crystal & space group & system & method & remark & E_surf [J m-2] \\
\hline
BiPbK & Pnma & (001) face & r2SCAN+rVV10 & - & 0.25 \\
aluminum antimonide & Pm-3n & (110) face & r2SCAN+rVV10 & - & 0.45 \\
ZrRb2Te3 & P21/c & (010) face & r2SCAN & - & 0.20 \\
UPb6O12 & R3 & (0001) face & r2SCAN & perhaps lowered by a distortion & 0.35 \\
CdHgTe2 & R3m & (10-14) face & r2SCAN & - & 0.24 \\
Mg12LuLiSe13S & P3m1 & (10-19) face & r2SCAN+rVV10 & may be polar & 0.58 \\
Zr2HfN4 & C2/m & (001) face & r2SCAN & - & 1.62 \\
Gd2SiB & Amm2 & (001) face & r2SCAN & - & 0.94 \\
ZnHgTe2 & I-42d & (001) face & r2SCAN+rVV10 & - & 0.39 \\
MnNiAs & P4/nmm & (111) surface & r2SCAN & - & 1.06 \\
ZnNiMg2Ge2 & P-4m2 & (112) face, no spin & PBEsol & - & 1.04 \\
NiCoFe2 & P2/m & (112) face & r2SCAN & - & 2.42 \\